At the DFT (r2SCAN) level, Te substituting for Si at the TiSi(001)/Si(111) interface (incorporated dose: 1.95x10^14 at/cm2) (remark: the contact is strongly strained; a lone dopant may differ; an idealized interface; this method failed its lab check) shows an energy relative to the main interface site (in place of Si, in the interior of Si) of 1.37 eV, an energy relative to the main interface site (in place of Si, in the sixth atomic layer of Si) of 1.32 eV, an energy relative to the main interface site (in place of Si, in the third atomic layer of Si) of 0.95 eV, an energy relative to the main interface site (in place of Si, in the first atomic layer of Si) of 0.08 eV, an energy relative to the main interface site (in place of Si, in the first atomic layer of TiSi) of 0.00 eV and an energy relative to the main interface site (in place of Si, in the second atomic layer of TiSi) of 0.65 eV.

At the DFT (r2SCAN) level, Ga substituting for Si at the NiSi(100)/Si(111) interface (incorporated dose: 1.3x10^14 at/cm2) (remark: the contact is strongly strained; an idealized interface; this method failed its lab check) shows an energy relative to the main interface site (in place of Si, in the third atomic layer of NiSi) of 0.13 eV and an energy relative to the main interface site (in place of Si, in the interior of NiSi) of 0.40 eV.

At the DFT (r2SCAN) level, C_Si at the NiSi(001)/Si(001) interface (incorporated dose: 1.12x10^14 at/cm2) (remark: another sort of site lies lower; the contact is strongly strained; an idealized interface; this method failed its lab check) shows an energy relative to the main interface site (in place of Si, in the interior of NiSi) of 3.10 eV.

At the DFT (r2SCAN) level, Te substituting for Si at the Ti5Si3(10-11)/Si(001) interface (incorporated dose: 1.69x10^14 at/cm2) (remark: the contact is strongly strained; a lone dopant may differ; an idealized interface; this method failed its lab check) shows an energy relative to the main interface site (in place of Si, in the interior of Ti5Si3) of 0.38 eV.